Simulation summary

compound; space group; system; theory; remark; result
Ni2B; No. 140; -; derived from r2SCAN, and from the RPA on the lowest face (on RPBE's orbitals, with r2SCAN's relaxation); -; Rice–Thomson ratio μb/γ (b = atomic spacing, γ = RPA surface energy) 9.2
InGeTe; No. 166; neutral indium vacancy, at the In-rich extreme; r2SCAN+rVV10; -; formation energy E_f 2.23 eV
K2SiN2; No. 72; -; r²SCAN; -; magnetization M 0.00 μ_B/atom
Dy6Co2Sn; Immm; -; r2SCAN+rVV10; 4f moments left out; magnetization M 0.00 μ_B/atom